4H-carborundum, vacancy–gallium defect pair (V_C–Ga_Si), 4H polytype, charge 0, spin 1/2, on the hexagonal site of Si and the quasi-cubic site of C, about Cs symmetry, nucleus: C with 4 Si at 1.88 to 1.91 Å, 1.89 Å from the atom with the most spin | DFT-HSE06 | isotropic HFCC for ¹³C: 24.3 MHz | ¹³C anisotropic hyperfine parameter b (A∥ = a + 2b): 2.26 MHz | site spin magnetisation (Voronoi-cell integration): 0.027 electrons | Ns↑ − Ns↓ in the atom's PAW sphere: 0.004 electrons | atomic p spin population ρp (PAW sphere): 0.010 electrons
C (Fd-3m), O on C's site next to O on C's site, charge +1, spin 1/2, about Cs symmetry, nucleus: C with 4 C at 1.47 to 1.55 Å, 1.47 Å from the atom with the most spin, mean of 2 alike | PBEsol on HSE06 geometries | isotropic HFCC for ¹³C: -20.5 MHz | ¹³C anisotropic hyperfine parameter b (A∥ = a + 2b): 1.18 MHz | site spin magnetisation (Voronoi-cell integration): 0.006 electrons